Calculated properties

PBE+D3(BJ) run on MoWSSe3 in Cm, -2.4% (100) biaxial strain, out-of-plane dimension fixed (remark: doubtful) finished: mean electron effective mass = 0.43 m_e
PBE0@PBE run on Zn3CdSe3Te in Pmm2, strained +5.4% in shear between [010] and [100] finished: calculated smallest direct gap = 2.254 eV
PBE run on GaScN2 in R-3m, +1.5% axial strain along [0001] at fixed cross-section finished: mean distance to the nearest neighbour = 2.199 Å, shortest distance from N to its first shell of neighbours = 2.186 Å, longest distance from N to its first shell of neighbours = 2.237 Å
PBEsol run on Sn2Ge3Te5 in C2/m, biaxially strained by +1% in the (001) plane finished: energy relative to the unstrained cell = 1.713 meV/atom, mean in-plane stress, positive in tension = 1.041 GPa